First-principles data

tetragonal Ge1 Si1 Sn2 (space group P4̄m2), biaxially strained by -0.5% in the (001) plane
functional: PBEsol
lattice strain Δd/d_0 of the (001) planes: 0.473 %

Fe3Li3Se4 (space group Cm), -4.5% biaxial strain in the (001) plane
functional: PBEsol
lattice strain Δd/d_0 of the (001) planes: 6.779 %

tetragonal Ge4 Ni4 Pd3 Si1 (space group I4mm), biaxially strained by +2% in the (001) plane
functional: r2SCAN
lattice strain Δd/d_0 of the (001) planes: -1.657 %

In2MnSnTe4 (space group I-42m), +1.6% biaxial strain in the (001) plane
functional: PBEsol
lattice strain Δd/d_0 of the (001) planes: -1.117 %

tetragonal Ga5 In5 La2 Ni1 (space group I4̄m2), biaxially strained by -0.8% in the (001) plane
functional: PBE
lattice strain Δd/d_0 of the (001) planes: 0.589 %

tetragonal Co3 Fe3 Pt2 (space group P4̄m2), biaxially strained by -0.5% in the (001) plane
functional: PBE
lattice strain Δd/d_0 of the (001) planes: 0.613 %

tetragonal Hf3 O8 Zr1 (space group P4̄2m), biaxially strained by +0.8% in the (001) plane
functional: PBE
lattice strain Δd/d_0 of the (001) planes: -0.308 %

tetragonal As1 Ca2 Rb2 Sb1 (space group P4mm), biaxially strained by +0.5% in the (001) plane
functional: PBEsol
lattice strain Δd/d_0 of the (001) planes: -0.437 %

tetragonal Al2 In1 N4 Sc1 (space group I4̄), biaxially strained by -1% in the (001) plane
functional: PBEsol
lattice strain Δd/d_0 of the (001) planes: 1.384 %